With r2SCAN shifted to the HSE06 gap, we obtain for Be2AcLiH8 (#147) a refractive index in the long-wavelength limit of 1.89, an ε∞ of 3.57, a real refractive index (589 nm) of 1.94, a birefringence in the long-wavelength limit of 0.007, a 589 nm birefringence of 0.004 and a νd of 25.

With r2SCAN, we obtain for Ga3Pt2Sr4 (#12) a formation energy of -0.67 eV per atom.

Calculations on Al2GaAg5 (#71) with r2SCAN yield a volume of 17.1 Å³ per atom.

With r2SCAN, we obtain for Hf2SrF10 (#15) a Bader partial charge averaged over Sr sites of 1.78 e, a Bader partial charge averaged over Hf sites of 2.92 e and a Bader partial charge averaged over F sites of -0.76 e.